Computed values

Q: What does DFT-HSE06 give for O in an interstitial position in α-As2Se3?
A: The closest oxygen–selenium distance, charge state 0 is 1.79 Å and the closest oxygen–arsenic distance, charge state -2 is 1.77 Å.

Q: What does DD-RSH-CAM give for interstitial O in wurtzite CdSe (space group P63mc)?
A: The closest oxygen–selenium distance, charge state +1 is 1.70 Å and the closest oxygen–selenium distance, charge state 0 is 1.75 Å.